Calculated properties

According to r2SCAN+rVV10, the ligand transfer O* + SOCl2 → O-SOCl* + Cl*, which hands Cl to a top Sc atom (originally bonded to 5 O) on bare bixbyite-type Sc2O3(111) (surface area of 1.67 nm² per cell) has a Bader charge on the reacting Sc atom in the transition state of 2.08 e, a Bader charge on the reacting O atom in the transition state of -1.29 e, a Bader charge on the reacting S atom in the transition state of 1.99 e and a Bader charge on the reacting Cl atom in the transition state of -0.63 e.